Q: What does DFT-r2SCAN give for Hf2ZrTaN (P4/mmm)?
A: The nearest-neighbour bond length d(Hf–N) is 2.21 Å, the nearest-neighbour bond length d(Zr–N) is 2.27 Å and the nearest-neighbour bond length d(Zr–Ta) is 3.13 Å.

Task: estimate the r²SCAN+rVV10 result for La5YP6 (C2/m).
Answer: volume per atom 26.9 Å3/atom

Task: estimate the r²SCAN+rVV10 result for Cd(CH4N2S)2(SCN)2 (bis(thiourea) cadmium thiocyanate) (P-1).
Answer: E_form -0.18 eV per atom

Task: estimate the DFT-r2SCAN result for Mg4Cu2Ga3 (C2/m).
Answer: Cu 3d orbital occupancy per atom 9.7, barycentre of the filled part of the Cu 3d band referenced to the Fermi energy -3.84 eV, Ga 4s orbital occupancy per atom 1.5, barycentre of the filled part of the Ga 4s band referenced to the Fermi energy -6.59 eV, Ga 4p orbital occupancy per atom 3.1 and barycentre of the filled part of the Ga 4p band referenced to the Fermi energy -3.07 eV